Simulation summary

Task: estimate the HSE06 result for AlZrNbO6 in P321.
Answer: calculated lowest direct bandgap 4.87 eV